Task: estimate the DFT-r2SCAN result for TiFe4Ni15 (P4/mmm).
Answer: formation energy -0.18 eV/atom

Task: estimate the DFT-r2SCAN result for La2GdMg3Pt2Au (Amm2).
Answer: formation energy -0.87 eV/atom

Q: What does r2SCAN+rVV10 give for KNa2IrBr6 (potassium sodium iridium bromide) (R3)?
A: The formation energy is -1.20 eV/atom.

Task: estimate the DFT-r2SCAN result for Sc3RhGa5 (P-62m).
Answer: formation energy -0.81 eV/atom

Q: What does r2SCAN+rVV10 give for CH7F5N6O2S (P-1)?
A: The formation energy is -0.65 eV/atom.

Task: estimate the DFT-r2SCAN result for the Y-Sc-Zn compound YScZn (P4/nmm).
Answer: formation energy -0.24 eV/atom

Task: estimate the DFT-r2SCAN result for the Y-Fe compound Y3Fe (Cmcm).
Answer: formation energy 0.10 eV/atom

Q: What does DFT-r2SCAN give for the Ti-Zn-Al compound Ti5ZnAl2 (I4/mmm)?
A: The formation energy is -0.27 eV/atom.

Q: What does r2SCAN+U+rVV10 give for FrV2Cl8 (francium vanadium chloride) (C2/m)?
A: The formation energy is -1.47 eV/atom.

Task: estimate the DFT-r2SCAN result for the Mn-Rh-Ir compound MnRh2Ir5 (I4/mmm).
Answer: formation energy -0.12 eV/atom

Q: What does r2SCAN+rVV10 give for Cs2LaUSe4 (cesium lanthanum uranium selenide) (P2/m)?
A: The formation energy is -1.86 eV/atom.

Task: estimate the DFT-r2SCAN result for the Hf-Fe-Sn compound Hf6FeSn2 (P-62m).
Answer: formation energy -0.32 eV/atom